Simulation summary

[r²SCAN on r²SCAN+rVV10 geometries] freestanding (011)-oriented Hf₀.₅Zr₀.₅O₂ thin film 12 cation layers thick, cut from the ferroelectric orthorhombic Pca2_1 phase, c as the polar axis, Hf layers alternating with Zr layers, 37 Å² surface cell with 3 H₂O added to each side and 1 H⁺ removed from the positive side and placed on the negative side (remark: not checked against measurements; some molecules are loosely bound and turn easily; sensitive to the arrangement of H): ΔE_vac (P+ surface minus P− surface) = 0.03 eV
[r²SCAN on r²SCAN+rVV10 geometries] freestanding (101)-oriented HfO₂ thin film 12 cation layers thick, cut from the ferroelectric orthorhombic Pca2_1 phase, uncapped clean surfaces, c-axis polar (remark: not checked against measurements; it may have no barrier to the lower form; only metastable): ΔE_vac (P+ surface minus P− surface) = -4.12 eV